| crystal | case | method | Si-H Wiberg bond order (bond to the leaving group) | intrinsic atomic orbital charge on the central Si [e] | intrinsic atomic orbital charge on the leaving H [e] | Si-O Wiberg bond order (forming bond) |
|---|---|---|---|---|---|---|
| the first transition state in the aqueous cleavage of the Si-H bond of Si-H on the dimer of a nine-atom cage cut from Si(100) and capped with H (a cluster model of silicon) by OH⁻ with N(CH3)4⁺ | 3 further explicit waters, etchant at 1 mol/L, its parts already together, associative path; at this point: Si-O forms | ωB97M-V/SMD//B3LYP-D4 | 0.93 | 0.18 | -0.10 | 0.13 |